* gas-phase dissociative ionization e⁻ + Mo(PhEt)(CO)2 → Mo(PhEt)(CO) + CO⁺ + 2 e⁻, PhEt: ethylbenzene: PBE0-D3(BJ)//ωB97X-D3(BJ) (remark: not checked against measurements) thermochemical threshold energy at 0 K 16.21 eV
* gas-phase ion-pair formation e⁻ + GaCl3(PMe3) → GaCl2(PMe3)⁺ + Cl⁻ + e⁻: B2GP-PLYP-D3(BJ)//ωB97X-D3(BJ) (remark: not checked against measurements) thermochemical threshold energy at 0 K 6.92 eV
* Zn-Nb co-doped wurtzite GaN with 8.33% Zn and 4.17% Nb on the cation sites, stress-free, one quasi-random Ga42Zn4Nb2N48 cell: PBEsol (remark: not checked against measurements) electromechanical coupling kt² 1.8 %
* F-terminated m-HfO2(-111) (18.3 F nm⁻²), ligand transfer F* + BCl3 → Cl* + BFCl2, which hands Cl to a top Hf atom (originally bonded to 5 F and 3 O), 1.31 nm² cell: HSE06-D3(BJ)//r2SCAN+rVV10 (remark: r2SCAN+rVV10 missed its lab check on barriers; a lower path may exist; a surface atom is also pulled from its site; the starting site has a lower form; the surface is metastable, as it has a lower form) activation barrier (from the adsorbed state) 0.84 eV, transition-state energy (relative to the separated reactants) 0.33 eV, reverse barrier (from the adsorbed products) 0.70 eV
* alpha-Al2O3 in R-3c, rhombohedral, platinum interstitial (Pt_{i}), in its lowest form at each charge: DD-r2SCAN (remark: not checked against measurements) transition level above valence band (+2/+1) 4.82 eV, pressure coefficient of the transition level's height above the valence band (+2/+1) 3 meV/GPa, pressure coefficient of the transition level's depth below the conduction band (+2/+1) 47 meV/GPa
* Si2CN4 in Aea2, orthorhombic, fluorine interstitial (F_{i}): r2SCAN with HSE06 band edges (remark: a lower state may be missing; the guest may have taken a host atom's site; such peaks were too low in GaN) emission peak if radiative (electron capture at charge 0) 2.86 eV
* Cu in Fm-3m, cubic, free-standing (111) slab, 3.1 nm thick,, 15 atomic layers, with 9 N atoms/nm² adsorbed in an ordered layer on the top face, 300 K, current along [1-21]: RPBE on rescaled r2SCAN geometries (remark: not checked against measurements) ballistic conductance per width 36.0 G₀/nm, ballistic conductance per cross-sectional area 0.877 ×10¹⁵ S/m², ratio to the bulk's ballistic conductance per area 0.817, ratio to the bulk's conductivity (at the same constant relaxation time) 0.615, ratio to the clean film's ballistic conductance (along the same crystal direction) 0.850
* diamond-cubic Ge in Fd-3m, cubic, carbon interstitial (C_{i}), in the lowest form on its migration path: PBEsol (remark: the same calculation in r2SCAN missed its lab check) relaxation volume (charge 0) 13.9 Å³
* t-phase ZrO2 (P42/nmc) with 9.38% Pb (cation-site basis) and 4.69% compensating O vacancies (O-site basis), stress-free, one quasi-random Zr29Pb3O61 cell: r2SCAN+rVV10 (remark: the tetragonal cell is distorted, and is tetragonal only on average) volume per cation site 34.25 Å³
* TiO2:Ca (rutile, 2 Ca_Ti + 2 V_O in 8 f.u.), lowest arrangement found, stress-free, space group Ima2, the ideal rutile cell's axes a ≤ b: r2SCAN+rVV10 (remark: not checked against measurements; the rutile cell is probably only metastable; the rutile cell is partly reconstructed) lattice constant a 4.739 Å, lattice constant b 4.739 Å, lattice constant c 3.204 Å, volume per formula unit 35.44 Å³, largest deviation of a cell angle from 90° 9.9 degrees
* amorphous InGaZnO4 quenched at 270 K/ps, O atom (neighbours Ga at 1.87 Å (which has 3 O), Zn at 2.04 Å (4 O), In at 2.18 Å (5 O), In at 2.29 Å (6 O); 3.25 Å from the defect) at an O vacancy (charge 0; the missing O was bonded to 1 In and 2 Ga; nearest metals Ga at 1.7 Å, In at 2.0 Å, Ga at 2.1 Å, Ga at 3.0 Å and Zn at 3.3 Å): r2SCAN with half a core hole (remark: such values missed their lab check; a learned potential made the glass) shift of the onset of the O K-edge absorption (relative to the same atom without the defect) -0.81 eV, shift of the centroid of the O K-edge absorption (relative to the same atom without the defect) 0.16 eV
* H adatom on Rh(111) already carrying 2.0 CH2CHCH2 species/nm², 1.01 nm² cell: RPBE//rev-vdW-DF2 (remark: the same calculation in rev-vdW-DF2 missed its lab check on clean surfaces) formation energy (against H2(g)) -0.34 eV, change in adsorption energy from the clean surface (positive if weaker) 0.03 eV
* fully passivated Si(100)-2×1 with one OH on each dimer atom along one side of the row and one H on each along the other, band of the Mo-Cl stretch of Cl bonded to Mo (mixed with the skeletal bend at Mo bonded to Cl and three O; one mode per cell) at the reacting site after the step O-H* + MoO2Cl2 → O-MoO2Cl* + HCl, 1.2 nm² cell: r2SCAN+rVV10 (remark: the product may have lower forms) mean length of the stretching bonds 2.284 Å, Cartesian force constant between the bond's two atoms (along the bond) 14.5 eV/Å², share of the named motion in the band 63 %
* the gas-phase dissociative ionization e⁻ + MoBr(CO)3 → Mo(CO)3⁺ + Br + 2 e⁻: B2GP-PLYP-D3(BJ)//ωB97X-D3(BJ) (remark: not checked against measurements) thermochemical threshold energy at 0 K 11.25 eV
* the aqueous cleavage of the Si-O bond of Si(CH2SiH3)(OH)2-OSiH3 (a cluster model of a low-k film or a silane's monolayer) by HF2⁻, 3 further explicit waters, etchant at 1 mol/L, associative path: ωB97M-V/SMD//B3LYP-D4 (remark: this method missed its lab check) Gibbs energy of the reactant complex relative to the separated reactants (25 °C) 9.9 kJ/mol, Gibbs energy of the first transition state relative to the separated reactants (Si-F forms and H transfer, 25 °C) 60.5 kJ/mol, Gibbs energy of the first intermediate relative to the separated reactants (adduct, 25 °C) 33.5 kJ/mol, Gibbs energy of the second transition state relative to the separated reactants (3 H transfers, 25 °C) 78.1 kJ/mol, Gibbs energy of the second intermediate relative to the separated reactants (adduct, 25 °C) 40.3 kJ/mol, Gibbs energy of the third transition state relative to the separated reactants (Si-O breaks and H transfer, 25 °C) 54.2 kJ/mol
* atomic H adsorbed on Ir(111) precovered with 1.2 (MeCp) per nm², 1.61 nm² cell: optB88-vdW//rev-vdW-DF2 (remark: the same calculation in rev-vdW-DF2 missed its lab check on clean surfaces; the clean surface's cell may differ in width) change in adsorption energy from the clean surface (positive if weaker) 0.08 eV